Computed values

| formula | symmetry | case | method | remark | result |
|---|---|---|---|---|---|
| Fe6CoGe | P4/mmm | Al_Co, 1 in 4 | r2SCAN | - | lattice constant a 4.067 Å; lattice constant c 5.763 Å; mean distance from the doped site to its 8 nearest neighbours 2.524 Å; change in volume per atom 0.446 % |
| ordered AlAs0.4Sb0.6 | Cm | - | PET-OMat-S (machine-learned potential) | - | volume 27.4 Å³/atom |
| Zr3TiN4 | Cmmm | neutral N vacancy (next to 2 Ti and 4 Zr), 32-atom cell, from the pure elements | HSE06 | doubtful: it includes the strain energy of another functional's geometry | formation energy 2.83 eV |
| Nb2PtPd9 | P4/mmm | neutral Nb vacancy, 24-atom cell, from the pure elements | PBEsol | doubtful | formation energy 2.98 eV |
| PdZn7 | Fm-3m | Al substituting for Zn (next to 12 Zn), 1 in 28 | r2SCAN | doubtful | substitution energy 0.22 eV |
| CuGa2AsSe2(010) | Cmc21 | 10.3 Å film | PET-OMAD-S (machine-learned potential) | - | surface energy 0.32 J/m2 |
| Zr7Te | Fm-3m | - | r2SCAN | - | lattice constant a 8.976 Å |
| ZrTa2Si2 | P4/mbm | - | PBEsol | - | volume 16.2 Å³/atom |